DFT results

SrLaO4 (space group Cm) / TPSS (remark: doubtful: the average over energy may be far from the value at the Fermi level itself, and can even change the other way) / mean density of states in a window of roughly ±0.2 eV centred on E_F 1.172 states/eV per atom
HgZn2Sn2Te5 (space group #44) / HSE06 (remark: doubtful) / mean density of states in a window of roughly ±0.2 eV centred on E_F 0.220 states/eV per atom
B2 NiMn, uniaxial strain ε = +1.5% along [111] / r²SCAN / mean density of states in a window of roughly ±0.2 eV centred on E_F 0.526 states/eV per atom / avg. Fermi velocity v_F 4.200 10⁵ m/s / spin polarisation of the electronic states near the Fermi level -38.93 % / highest spin magnetic moment among all atomic sites 3.889 μ_B / strain energy 2.493 meV/atom / stress along the uniaxial loading direction (positive for tension) 4.325 GPa
Ir7Sn (space group #225) / SOGGA / mean density of states in a window of roughly ±0.2 eV centred on E_F 0.779 states/eV per atom
TiAl3 (space group Pm-3m), at 12 GPa / r²SCAN / mean density of states in a window of roughly ±0.2 eV centred on E_F 0.509 states/eV per atom / avg. Fermi velocity v_F 5.660 10⁵ m/s
NiSn (space group #194), uniaxial strain ε = -0.75% along [0001] / WC / mean density of states in a window of roughly ±0.2 eV centred on E_F 0.510 states/eV per atom / avg. Fermi velocity v_F 7.145 10⁵ m/s
hexagonal GaTe (space group #194), [11-20]–[1-100] shear strain: +5.4% / rVV10 / mean density of states in a window of roughly ±0.2 eV centred on E_F 0.029 states/eV per atom / strain energy 6.752 meV/atom / tangential stress 1.275 GPa
Ge2SiC (space group #25), (001)-plane biaxial strain: +3% / HSE06 / mean density of states in a window of roughly ±0.2 eV centred on E_F 0.174 states/eV per atom / avg. Fermi velocity v_F 9.905 10⁵ m/s
Zr2PdSi2 (space group #127) / HSE06 / mean density of states in a window of roughly ±0.2 eV centred on E_F 0.295 states/eV per atom
B3AlP3As (space group #38), under an applied pressure of 4.5 GPa / GFN1-xTB (tight binding) / mean density of states in a window of roughly ±0.2 eV centred on E_F 0.006 states/eV per atom
Mg3Zn2Cu (space group Cmmm), on the lattice of Mg3Au2Cu / r2SCAN+rVV10 / mean density of states in a window of roughly ±0.2 eV centred on E_F 0.280 states/eV per atom
Mn2FeNi (space group #25), under an applied pressure of 6 GPa / HSE06 / mean density of states in a window of roughly ±0.2 eV centred on E_F 0.524 states/eV per atom / avg. Fermi velocity v_F 4.073 10⁵ m/s
HfV3N4 (space group #25), lattice parameters set to HfNb3N4 values / r²SCAN (remark: doubtful) / mean density of states in a window of roughly ±0.2 eV centred on E_F 0.458 states/eV per atom / spin polarisation of the electronic states near the Fermi level 18.75 % / highest spin magnetic moment among all atomic sites 1.592 μ_B
Ag2CdVTe4 (space group #121), uniaxial strain ε = -1.5% along [001] / GGA-PBEsol / mean density of states in a window of roughly ±0.2 eV centred on E_F 0.372 states/eV per atom / spin polarisation of the electronic states near the Fermi level 99.01 % / highest spin magnetic moment among all atomic sites 1.202 μ_B / strain energy 0.303 meV/atom / stress along the uniaxial loading direction (positive for tension) -0.259 GPa
Hf2PdPt3 (space group P4mm), on the lattice of Hf2PdAu3 / WC / mean density of states in a window of roughly ±0.2 eV centred on E_F 0.564 states/eV per atom
Sc3AlO (space group #221), lattice parameters set to Sc3GaO values / r2SCAN+rVV10 / mean density of states in a window of roughly ±0.2 eV centred on E_F 0.614 states/eV per atom / direction-averaged ω_p 3.810 eV / directionally averaged resistivity–mean free path product 13.18 10⁻¹⁶ Ω m²
Nb2Zn (space group #129) / r2SCAN+SOC / mean density of states in a window of roughly ±0.2 eV centred on E_F 0.876 states/eV per atom
Hf4AlSiC2 (space group P-6m2), on the lattice of Ti4AlSiC2 / LDA / mean density of states in a window of roughly ±0.2 eV centred on E_F 0.333 states/eV per atom
InB3P3Sb (space group #156) / r²SCAN / mean density of states in a window of roughly ±0.2 eV centred on E_F 0.158 states/eV per atom
SnReS2Se2 (space group #187) / rVV10 / mean density of states in a window of roughly ±0.2 eV centred on E_F 0.487 states/eV per atom / elastic stiffness coefficient c11 116.3 GPa / elastic stiffness coefficient c12 74.36 GPa / elastic stiffness coefficient c13 13.84 GPa / elastic stiffness coefficient c33 56.42 GPa / elastic stiffness coefficient c44 -10.52 GPa
ordered ZrSb0.5P0.5 (space group #194) / rSCAN / mean density of states in a window of roughly ±0.2 eV centred on E_F 0.245 states/eV per atom
FeCr2S4 (space group C2/m) / optB88-vdW / mean density of states in a window of roughly ±0.2 eV centred on E_F 0.754 states/eV per atom
TaW3Mo3Al (space group #146) / GGA-PBEsol / mean density of states in a window of roughly ±0.2 eV centred on E_F 0.762 states/eV per atom / Voigt–Reuss–Hill shear modulus 106.2 GPa / Young's modulus (Voigt–Reuss–Hill average) 280.1 GPa / elastic stiffness coefficient c11 391.5 GPa / elastic stiffness coefficient c12 174.5 GPa / elastic stiffness coefficient c13 207.1 GPa
SrRuIrAs2 (space group #119) / WC / mean density of states in a window of roughly ±0.2 eV centred on E_F 0.383 states/eV per atom